Simulation summary

isolated Rh(ads) at step B (triangular microfacet) of Pt(111) by transition-state theory on RPBE with PBEsol's prefactor (remark: the same calculation in r2SCAN+rVV10 missed its lab check on barriers; functionals disagree on its spin; the prefactor is assumed, and may be tenfold off) -> step-down rate per path via exchange with a step-edge atom at 25 °C 700 s⁻¹, step-down rate per path via exchange with a step-edge atom at 100 °C 58000 s⁻¹, step-down rate per path via exchange with a step-edge atom at 250 °C 9e+06 s⁻¹, step-down rate per path via exchange with a step-edge atom at 400 °C 1.5e+08 s⁻¹
Bi-for-Ru substitution in amorphous Ru80P20, arithmetic mean over sites by RPBE on r2SCAN geometries (remark: not checked against measurements; a learned potential made the glass) -> substitution energy relative to bulk Bi and bulk Ru 1.55 eV